Calculated properties

Task: estimate the PBEsol result for Pb3S2Se (I4/mmm) (remark: without LO-TO splitting).
Answer: ω_max(Γ) 185 cm⁻¹